Calculated properties

At the r²SCAN level, Hf substituting for Nb (site 1 of 3) in Nb3WSi2C6 (P3m1) (1 in 9) shows a unit-cell edge length a of 3.247 Å, a lattice parameter c of 16.82 Å, an average distance from the dopant site to its 4 nearest neighbors of 2.145 Å and a relative change in volume per atom of 0.673 %.
According to r²SCAN, K substituting for Cs in CsMg2Zn2As3 (P-4m2) (1 in 4) has a ΔE$_{sub}$ of 0.31 eV.
According to vdW-DF2, the (100) facet of NiCs$_{2}$Cl$_{5}$ (I4mm) (thickness t = 18.0 Å) has an ionization energy of 6.56 eV.
According to r²SCAN, a neutral Li interstitial in ScInN2 (Pmmm) (24-atom cell, from the pure elements) has a formation energy E$_{f}$ of 2.59 eV.
According to AM05, Sn$_{3}$P$_{4}$ (R$\bar{3}$m) has a DOS within ~0.2 eV of E$_{F}$ of 0.244 states/eV per atom.
At the r²SCAN level, Al substituting for Ni (12-fold site) in Ti5Ni7 (P-3m1) (1 in 21) shows a unit-cell edge length a of 4.798 Å, a lattice parameter c of 7.755 Å, an average distance from the dopant site to its 12 nearest neighbors of 2.642 Å and a relative change in volume per atom of 1.115 %.
At the HSE level, neutral hydrogen at an interstitial site in Ge$_{7}$SSe$_{5}$Te (Cm) (42-atom simulation cell, with respect to the elemental phases) (remark: doubtful: it includes the strain energy of another functional's geometry) shows a formation energy E$_{f}$ of 1.48 eV.
According to GGA-PBEsol, a neutral vacancy on the rhodium sublattice (next to 2 Ni and 10 Rh) in NiRh$_{7}$ (Fm$\bar{3}$m) (supercell of 32 atoms) has a DOS within ~0.4 eV of E$_{F}$ of 1.466 states/eV per atom, a DOS spin polarization near E$_{F}$ of -0.65 % and a largest on-site spin moment of 0.666 μ_B.
At the r²SCAN level, the (11-20) surface of Si3CGe2 (P3m1) (7.3 Å film) shows a CBM depth below vacuum of 4.81 eV.
According to r²SCAN, Si substituting for B (site 3 of 4) in Al4B4N7P (Pm) (12.5% Si) has a unit-cell edge length a of 5.717 Å, a lattice parameter b of 2.782 Å, a lattice parameter c of 9.651 Å, an average distance from the dopant site to its 3 nearest neighbors of 1.744 Å and a relative change in volume per atom of 3.954 %.
According to r²SCAN, nickel replacing palladium in Cu$_{3}$Pd$_{2}$ (C2/m) (1 out of 12) has a ΔE$_{sub}$ of 0.53 eV.
According to LDA, the (100) facet of Pd$_{2}$Mo (Cmcm) (thickness t = 4.1 Å) (remark: doubtful: it includes the strain energy of another functional's geometry) has a surface formation energy of 2.91 J m⁻².
At the r²SCAN level, the (100) facet of ZnNaAsO$_{4}$ (I$\bar{4}$) (thickness t = 10.2 Å) shows a mean nearest-neighbour distance of 1.809 Å, a vertical distance between the film's topmost and bottommost nuclei of 9.445 Å and a shortest interatomic contact of 1.647 Å.
At the HSE06+D3(BJ) level, tin replacing bismuth (site 3 of 4) in Bi$_{4}$Sb$_{2}$S$_{2}$Te$_{7}$ (P1) (1 out of 8) (remark: doubtful: the k-mesh, or the interpolation on it, may be too coarse) shows a theoretical largest eigenvalue gap in the neighborhood of the Fermi level of 0.481 eV.
At the HSE level, the (11$\bar{2}$0) facet of CuNiLa$_{2}$O$_{6}$ (R$\bar{3}$) (thickness t = 5.4 Å) (remark: doubtful) shows a theoretical VBM–CBM gap of 0.97 eV.
According to r²SCAN, SnFe$_{2}$SrBa$_{2}$O$_{9}$ (P$\bar{3}$m1) has a total magnetic moment per atom of 0.53 μB per atom.
At the r2SCAN+SOC level, ordered InP$_{0.75}$As$_{0.25}$ (I2$_{1}$2$_{1}$2$_{1}$) (remark: doubtful: it includes the strain energy of another functional's geometry) shows a formation energy per atom of -0.38 eV/atom.
At the GGA-PBEsol level, a neutral vacancy on the tungsten sublattice (site 1 of 4) in W$_{2}$TaN$_{3}$ (P3m1) (48-atom simulation cell, with respect to the elemental phases) shows a formation energy E$_{f}$ of 0.83 eV.
At the GGA-PBEsol level, the (001) surface of Ga2AsSb (P21) (10.9 Å film) shows a work function φ of 3.97 eV.
According to WC, the (110) facet of CuHf$_{3}$ (P4/mmm) (thickness t = 11.0 Å) has a DOS within ~0.2 eV of E$_{F}$ of 1.240 states/eV per atom.
At the HSE level, the (110) facet of NiIrY$_{2}$ (Amm2) (thickness t = 8.4 Å) shows a DOS within ~0.2 eV of E$_{F}$ of 0.397 states/eV per atom.
At the r²SCAN level, ordered Al$_{0.4}$Ga$_{0.6}$P$_{0.4}$As$_{0.6}$ (Cm) shows a hole eff. mass (directional harmonic avg.) of 0.329 m₀ and an energy relative to the composition-weighted average of Al$_{5}$P$_{2}$As$_{3}$ and Ga$_{5}$P$_{2}$As$_{3}$ in their Imm2 forms of 1.224 meV/atom.
At the r2SCAN+SOC level, a neutral Al vacancy (site 1 of 3) in Y2Au3Al4Sn (P-4m2) (40-atom cell) shows a DOS within ~0.4 eV of E$_{F}$ of 0.353 states/eV per atom.
According to HSE, phosphorus replacing carbon in PbCO$_{2}$Cl (C2/m) (1 out of 8) (remark: doubtful: the cell's symmetry or starting geometry may have kept it from a lower structure) has a theoretical largest eigenvalue gap in the neighborhood of the Fermi level of 2.309 eV, a theoretical E$_{LUMO}$ − E$_{HOMO}$ of 1.781 eV and a largest on-site spin moment of 0.089 μ_B.